the reaction cyclo[CH2CH2CH2CH2CH2]* → cyclo[CH2CH2CH2CH2CH]* + H* on Rh(100) by rev-vdW-DF2 (remark: not checked against measurements) => energy of reaction with all species adsorbed separately -0.10 eV
the reaction HCOOH* → CHOH* + O* on Ir(111) precovered with 7.8 Cl per nm², 1.03 nm² cell by RPBE//rev-vdW-DF2 (remark: not checked against measurements; the layer rearranges into a higher form than its reference, and a lower one may exist; the search may have missed a lower arrangement of the layer) => energy of reaction with all species adsorbed separately 1.76 eV